Computed values

DFT-PBEsol run on Cd3Te4Zn [Cm, no. 8] finished: formation energy = -0.37 eV per atom
PET-OMat-S+D3(BJ) (machine-learned potential) run on AsCs2K2Mg4Sb3 [I4mm, no. 107] finished: formation energy = -0.59 eV per atom
rVV10 run on AlGa2La3Mg3Si3 [C2, no. 5] (remark: doubtful: it includes the strain energy of another functional's geometry) finished: formation energy = -0.35 eV per atom
rSCAN run on CsIrS2 [P63/mmc, no. 194] finished: formation energy = -0.81 eV per atom